Simulation summary

ZnCa$_{2}$O$_{3}$ (P2$_{1}$/m, #11) by GGA-PBEsol → volumetric mass density 4.402 g/cm^3, mean distance to the closest neighbouring atom 2.240 Å, lattice constant a 5.655 Å, lattice constant b 3.247 Å, length of lattice vector c 7.955 Å, conventional-cell β 91.61 deg
Al$_{2}$In$_{2}$P$_{3}$As (R3m, #160), biaxial ε$_{∥}$ = -1.5%, (0001) plane by GFN1-xTB (tight binding) (remark: without LO-TO splitting) → highest phonon wavenumber at q = 0 (without LO–TO splitting) 393 cm⁻¹
Pt$_{3}$Ti$_{3}$GeSi$_{2}$ (Imm2, #44) by GGA-PBEsol → E$_{f}$ -1.0 eV per atom
Tl$_{2}$HSeBr (P2$_{1}$/m, #11), biaxial ε$_{∥}$ = -1.2%, (001) plane by GGA-PBEsol → lowest zone-center optical phonon frequency (negative if imaginary) 23.97 cm⁻¹, average electronic part of the relative permittivity 7.997, long-wavelength index of refraction (isotropic average) 2.828
PbRh$_{4}$Sr$_{4}$Si$_{3}$ (I4mm, #107) by GGA-PBEsol → E$_{f}$ -0.7 eV per atom
Ti$_{6}$GeSi$_{2}$ (P$\bar{6}$2m, #189) by HSEsol → atomic volume 15 Å³ per atom
V$_{3}$C$_{2}$N (Immm, #71) by r²SCAN → atomic volume 9 Å³ per atom
CaRaBaSO$_{6}$ (F$\bar{4}$3m, #216) by GGA-PBEsol → shear modulus (VRH average) 72.16 GPa, polycrystalline Young's modulus (Hill) 182.4 GPa, C$_{11}$ 216.2 GPa, C$_{12}$ 84.94 GPa, C$_{44}$ 76.87 GPa
LaMnFeGe2 (I-4m2) by GGA-PBEsol (remark: without LO-TO splitting) → highest phonon wavenumber at q = 0 (without LO–TO splitting) 296 cm⁻¹
SnRh$_{3}$ (I4/mmm, #139), biaxial ε$_{∥}$ = -3%, (100) plane by GGA-PBEsol → atomic volume 14 Å³ per atom
Zr$_{2}$Ge (P4/nmm, #129) by LDA → lowest zone-center optical phonon frequency (negative if imaginary) 107.1 cm⁻¹
copper aluminum disulfide (CuAlS$_{2}$) (P3m1, #156) by HSE12 → calculated E$_{gap}$ 2.7 eV [experiment: CuAlS2 (chalcopyrite, I-42d): band gap = 3.5 eV (direct)]
TiVMo2O6 (R3) by HSE (remark: doubtful) → net spin moment 0.3 Bohr magnetons per atom
Ge$_{2}$N$_{2}$O (Imm2, #44), biaxial ε$_{∥}$ = -0.8%, (001) plane by r²SCAN → lattice constant a 3.046 Å, lattice constant b 9.157 Å, length of lattice vector c 4.905 Å, volumetric mass density 4.595 g/cm^3, mean distance to the closest neighbouring atom 1.786 Å, shortest Ge nearest-neighbour distance 1.761 Å
dihafnium sulfide (Hf$_{2}$S) (P6$_{3}$/mmc, #194) by HSE03 → lowest zone-center optical phonon frequency (negative if imaginary) 80.36 cm⁻¹
Mn$_{4}$ZnS$_{2}$Te$_{3}$ (R3m, #160), lattice fixed to that of ZnCd$_{4}$S$_{2}$Te$_{3}$ by r²SCAN → largest local magnetic moment (spin contribution) 4.647 μB
Ni$_{6}$Ge$_{2}$Si (P$\bar{6}$2m, #189), (0001)-plane biaxial strain: +2%, cell clamped out of plane by HSE → calculated E$_{gap}$ 0.0 eV
tetragonal silver indium sulfide, +1% uniaxial deformation along [100] by SevenNet-0 (machine-learned potential) → strain energy per atom 0.188 meV atom⁻¹, σ$_{uniaxial}$ (tensile > 0) 0.235 GPa
In$_{2}$Ni$_{2}$LaB (P4/mmm, #123) by SOGGA → mean density of states in a window of roughly ±0.2 eV centred on E$_{F}$ 0.657 states/eV per atom
Cd$_{3}$LiTlO$_{4}$ (Cm, #8), lattice fixed to that of CsLiCd$_{3}$O$_{4}$ by GGA-PBEsol (remark: without LO-TO splitting) → highest phonon wavenumber at q = 0 (without LO–TO splitting) 505 cm⁻¹
SnThK$_{2}$Se$_{3}$S (Pm, #6) by GGA-PBEsol → atomic volume 30 Å³ per atom
hcp Ga (P63/mmc) by BEEF-vdW → basal-plane resistivity scaling figure of merit (ρ$_{0λ}$) 6.364 10⁻¹⁶ Ω m², ρ × λ parallel to the c axis 5.532 10⁻¹⁶ Ω m²
Co3Al2 (R-3m) by GGA-PBEsol → C$_{13}$ 63.78 GPa, C$_{33}$ 291.9 GPa, C$_{44}$ 33.40 GPa, largest local magnetic moment (spin contribution) 0.920 μB, Poisson's ratio from the Hill-averaged bulk and shear moduli 0.360, longitudinal acoustic velocity (polycrystalline average) 5.923 km/s
titanium orthosilicate (TiSiO$_{4}$) (Cmmm, #65) by r²SCAN → lattice constant a 6.223 Å, lattice constant b 6.292 Å, length of lattice vector c 2.794 Å, volumetric mass density 4.249 g/cm^3, mean distance to the closest neighbouring atom 1.822 Å, shortest O nearest-neighbour distance 1.799 Å